DFT results

monoclinic ZnCd4Se2S3 [C2, No. 5] / PBEsol / enthalpy of formation -0.62 eV/atom
orthorhombic ZrSnS4(110) slab [Imma, No. 74], 5.1 Å thin film / rSCAN / electron affinity (EA) 4.74 eV
monoclinic Hf3ZrS5Te3 [Pm, No. 6], Bi_Te center (next to 2 Hf and 1 Zr), 1 out of 6 / LDA (remark: doubtful: it includes the strain energy of another functional's geometry) / ΔE_sub 1.25 eV
trigonal Cd2ZnS2Te(11-20) slab [P3m1, No. 156], 10.4 Å thin film / LDA / ionization energy 5.30 eV
Sr2GeNAs [P21/m] / mBEEF / electron effective mass m* 0.25 mₑ
In2PSb [P3m1], S substituting for P, 1 in 9 / PET-OMAD-S (machine-learned potential) / ΔE_sub -0.54 eV
cubic LaScAgGa [F-43m, No. 216], Sc_La⁰ center, 32-site supercell / BLYP / density of states within about 0.4 eV of the Fermi energy 0.953 states/eV per atom
tetragonal In2GeTe [I-42d, No. 122] / HSE06 / lattice parameter a 6.397 Å / lattice parameter c 12.83 Å / calculated density 5.440 g/cm^3 / average nearest-neighbor distance ⟨dNN⟩ 2.702 Å / minimum atomic pair distance r_min 2.623 Å
tetragonal MnAu3 [I4/mmm, No. 139] / PBEsol / calculated band gap 0.00 eV
WMoSeTe3, two-dimensional crystal / TM (remark: doubtful) / electron affinity (EA) 3.99 eV
Mo2VS3Se3 [Cm], sheet, 2 layers / rev-vdW-DF2 (remark: doubtful) / E_vac − EF 5.68 eV
Ti4SnTe8 [I-4m2], neutral Te-on-Ti antisite, 26-atom cell / PBEsol / density of states within about 0.4 eV of the Fermi energy 0.621 states/eV per atom / spin polarization around the Fermi energy 12.82 % / net spin magnetization integrated over the cell 1.965 Bohr magnetons / maximum atom-resolved spin moment 0.616 Bohr magnetons
orthorhombic HfTa2C2 [Immm, No. 71], C_i⁰ center, 35-atom supercell, referenced to the pure elements / rev-vdW-DF2 (remark: doubtful: it includes the strain energy of another functional's geometry) / defect formation enthalpy ΔHf -1.61 eV
PdCu4Sb [F-43m], Li substituting for Cu, 1 in 16 / r2SCAN / density of states within about 0.4 eV of the Fermi energy 0.398 states/eV per atom
triclinic Sn2Ge5Si9 [P1, No. 1], V_Sn⁰ center (next to 1 Ge and 3 Si), 32-site supercell / HSE06 / calculated energy of the lowest unoccupied state relative to the highest occupied state 0.000 eV
Hf3Zn3N [Fd-3m], In substituting for Hf, 1 in 12 / PBEsol / ΔE_sub 2.37 eV